With r2SCAN meta-GGA, we obtain for V2Ba2Te2O11 (space group P2_1/m, No. 11) an electronic permittivity of 3.74, an ionic permittivity of 12.5, a refractive index of 1.93, a birefringence of 0.139, a reflectance below the gap of 0.101 and an electronic polarisability of 31.7 Å³ per formula unit.

With r2SCAN meta-GGA, we obtain for Ba2HoB2O6Cl (space group P2_1/m, No. 11) an electronic permittivity of 3.12, an ionic permittivity of 7.95, a refractive index of 1.77, a birefringence of 0.088, a reflectance below the gap of 0.077 and an electronic polarisability of 18.8 Å³ per formula unit.